{"formula": "rhombohedral potassium azide", "sg": "R-3m", "xc": "HSE", "calculated E_g (direct) [eV]": 5.63, "density [g/cc]": 1.61, "measured": "KN3 (I4/mcm): density 2.04 g/cm³ (293 K)"}
{"formula": "NiV2O6", "sg": "P42/mnm", "xc": "r²SCAN+U", "calculated E_g (direct) [eV]": 0.83}
{"formula": "tetragonal BaLa2ZnO5 (barium lanthanum zinc oxide)", "sg": "I4/mcm", "xc": "HSE", "calculated E_g (direct) [eV]": 4.93}
{"formula": "cubic lithium tetrafluoroaluminate", "sg": "F-43m", "xc": "HSE", "calculated E_g (direct) [eV]": 9.26, "density [g/cc]": 1.35, "energy relative to competing phases [meV per atom]": 61}
{"formula": "orthorhombic KAlTe2 (potassium aluminum telluride)", "sg": "P212121", "xc": "HSEsol", "calculated E_g (direct) [eV]": 3.34, "density [g/cc]": 3.81}
{"formula": "orthorhombic KV2O4 (potassium vanadium oxide)", "sg": "Pmmn", "xc": "r²SCANh", "calculated E_g (direct) [eV]": 1.11, "density [g/cc]": 3.62}
{"formula": "tetragonal KSn2Cl5 (potassium tin chloride)", "sg": "I4/mcm", "xc": "r²SCAN", "calculated E_g (direct) [eV]": 3.36}
{"formula": "rhombohedral lanthanum metaborate", "sg": "R3", "xc": "HSE", "calculated E_g (direct) [eV]": 7.31}
{"formula": "orthorhombic PtBrCl", "sg": "Pmn21", "xc": "HSE", "calculated E_g (direct) [eV]": 2.74}
{"formula": "orthorhombic TiLaN2F", "sg": "Imm2", "xc": "r²SCANh", "calculated E_g (direct) [eV]": 2.20, "density [g/cc]": 5.95}
{"formula": "tetragonal Be2NiS3 (beryllium nickel sulfide)", "sg": "P42/mmc", "xc": "HSE", "calculated E_g (direct) [eV]": 2.89}
{"formula": "NbTeCl3", "sg": "P-1", "xc": "HSE", "calculated E_g (direct) [eV]": 2.07}
{"formula": "KBaPtF7", "sg": "P1", "xc": "HSE", "calculated E_g (direct) [eV]": 4.85}
{"formula": "Nb2Ni3CdSn3", "sg": "C222", "xc": "r²SCAN", "calculated E_g (direct) [eV]": 0.49}
{"formula": "Cs2NaTlF6", "sg": "Fm-3m", "xc": "HSE", "calculated E_g (direct) [eV]": 5.66}
{"formula": "cubic CuB6S3", "sg": "F4132", "xc": "r²SCANh", "calculated E_g (direct) [eV]": 1.94, "density [g/cc]": 2.84}
{"formula": "rhombohedral NH4GeCl3", "sg": "R3m", "xc": "r²SCAN+D4", "calculated E_g (direct) [eV]": 2.16}
{"formula": "trigonal KLiBeF4 (potassium lithium beryllium fluoride)", "sg": "P31c", "xc": "r²SCAN", "calculated E_g (direct) [eV]": 7.79}
{"formula": "monoclinic KPd2Br5 (potassium palladium bromide)", "sg": "C2/c", "xc": "HSE", "calculated E_g (direct) [eV]": 1.75}
{"formula": "monoclinic bismuth oxide fluoride", "sg": "C2/m", "xc": "HSE", "calculated E_g (direct) [eV]": 4.73, "density [g/cc]": 7.77, "energy relative to competing phases [meV per atom]": 14, "measured": "BiOF (matlockite (PbFCl) type, P4/nmm): band gap 3.6 eV; BiOF (zavaritskite, P4/nmm): density 9.21 g/cm³ (from X-ray cell)"}
{"formula": "tetragonal beryllium selenide", "sg": "P42/mnm", "xc": "HSEsol", "calculated E_g (direct) [eV]": 4.18, "density [g/cc]": 4.16, "measured": "BeSe (sphalerite, F-43m): density 4.315 g/cm³; BeSe (zincblende, F-43m): smallest direct gap 5.5 eV (direct gap at zone centre)"}
{"formula": "rhombohedral LiTlO2 (lithium thallium oxide)", "sg": "R-3m", "xc": "HSE", "calculated E_g (direct) [eV]": 2.23}
{"formula": "Li4SbS2I3", "sg": "P21", "xc": "HSE", "calculated E_g (direct) [eV]": 2.88}
{"formula": "rhombohedral LiLuS2 (lithium lutetium sulfide)", "sg": "R-3m", "xc": "HSE", "calculated E_g (direct) [eV]": 4.25}